Computed values

C31H19N3 [Cc, monoclinic]
functional: HSE06+D3(BJ)
theoretical smallest direct gap: 3.150 eV

BaAgPO4 [P-421m]
functional: B3LYP
theoretical bandgap: 3.93 eV

TiCrIrZn [F-43m], -3% uniaxial strain along [001], other dimensions held
functional: r2SCAN-L
total magnetic moment per atom: 0.74 Bohr magnetons per atom

Tl3SeO4F [I4/mcm, tetragonal], +1.2% uniaxial strain along [001]
functional: DFT-r2SCAN
effective mass of electrons: 0.51 m₀

Cr2AgSe4 [Fd-3m, cubic], spins parallel
functional: DFT-r2SCAN
average volume per atom: 21.7 A^3/atom

RuCo2Ni2Si10 [R3m, rhombohedral], +2.4% uniaxial strain along [0001]
functional: DFT-r2SCAN
unit-cell parameter a: 3.753 Å
c lattice constant: 48.80 Å
calculated density: 5.165 g cm⁻³
average distance from each atom to its closest neighbor: 2.314 Å
shortest Ru–X distance (X in the first shell): 2.404 Å
d_max from Ru to its first coordination shell: 2.587 Å

Cu2HgZrS2Te2 [C2, monoclinic], -1.5% uniaxial strain along [001]
functional: revPBE0
theoretical smallest direct gap: 1.845 eV

Hf3GeO [Cmcm, orthorhombic], -1.2% uniaxial strain along [100]
functional: DFT-PBEsol
average volume per atom: 15.8 A^3/atom

Mg3Pt2In2 [R-3m, rhombohedral]
functional: DFT-HSE06
density of electronic states g(E) within roughly 0.2 eV on either side of the Fermi level: 0.243 states/eV per atom
modulus of rigidity (Hill average): 27.85 GPa
Young's modulus E in the Hill approximation: 76.03 GPa
elastic stiffness coefficient c11: 161.5 GPa
elastic stiffness coefficient c12: 120.9 GPa
elastic stiffness coefficient c13: 38.39 GPa

Cd4Ag4Bi3Sb [I4mm]
functional: DFT (LDA)
average volume per atom: 22.3 A^3/atom

ordered In0.25Ga0.75Sb0.5As0.5 [R3m, rhombohedral], at 8 GPa
functional: optPBE-vdW
elastic stiffness coefficient c44: 24.60 GPa
Voigt-Reuss-Hill Poisson ratio ν_VRH: 0.343
polycrystalline longitudinal sound velocity: 4.509 km/s
transverse sound velocity vt of the polycrystalline aggregate: 2.203 km/s
Debye temperature from elastic wave velocities: 250.9 K

SrBa2YTe4 [P2/m, monoclinic]
functional: BEEF-vdW
density of electronic states g(E) within roughly 0.2 eV on either side of the Fermi level: 0.340 states/eV per atom

Ta2Nb5 [C2/m, monoclinic]
functional: SevenNet-0 (machine-learned potential)
enthalpy of formation: -0.01 eV per atom

CuCNS [P6_3mc, hexagonal], -4.5% uniaxial strain along [11-20], other dimensions held
functional: DFT-r2SCAN
effective mass of electrons: 0.72 m₀

PbMgSe2 [P4/mmm, tetragonal], P-1 order with 67% unlike pairs
functional: DFT-PBEsol
average volume per atom: 25.0 A^3/atom

La2Cu2PbSn [P-6m2, hexagonal], -1.6% biaxial strain in the (0001) plane
functional: DFT-r2SCAN
unit-cell parameter a: 4.529 Å
c lattice constant: 8.486 Å
calculated density: 8.049 g cm⁻³
average distance from each atom to its closest neighbor: 2.863 Å
shortest Pb–X distance (X in the first shell): 2.615 Å
d_max from Pb to its first coordination shell: 2.615 Å

C2H4O2SSe [Pc], at 1.5 GPa
functional: r2SCAN+D3(BJ)
lowest zone-center optical phonon frequency (negative if imaginary): 40.52 cm^-1

W2MoSe6 [P-6m2], -1.5% biaxial strain in the (0001) plane
functional: sX-LDA
theoretical smallest direct gap: 1.764 eV

Sr2PbTiO6 [P4mm, tetragonal]
functional: MACE-MPA-0 (machine-learned potential)
remark: doubtful: it relaxed to a cell whose proportions differ from the given one's by over 8%
lowest zone-center optical phonon frequency (negative if imaginary): 46.88 cm^-1

CdIn4Se7 [C2/c], on the lattice of CdGa4Se7
functional: DFT-HSE06
theoretical bandgap: 1.42 eV

Fe4PdAl5 [P4/mmm, tetragonal]
functional: DFT-PBEsol
density of electronic states g(E) within roughly 0.2 eV on either side of the Fermi level: 0.861 states/eV per atom
spin polarization near EF: -57.61 %
maximum atom-resolved spin moment: 0.781 Bohr magnetons
MAE (positive for easy axis): 0.009 meV per atom
Ku: 0.126 MJ/m³
M_orb for the most magnetic atomic species: 0.034 Bohr magnetons

InBAs2 [R3m, rhombohedral]
functional: BEEF-vdW
enthalpy of formation: 0.27 eV per atom

MnFePb2 [P4/mmm]
functional: RPA@PBEsol
remark: doubtful: it includes the strain energy of another functional's geometry
enthalpy of formation: 0.45 eV per atom

V3S5Se [P3m1, trigonal]
functional: HSE06+D3(BJ)
density of electronic states g(E) within roughly 0.2 eV on either side of the Fermi level: 0.025 states/eV per atom
spin polarization near EF: 98.84 %
maximum atom-resolved spin moment: 1.161 Bohr magnetons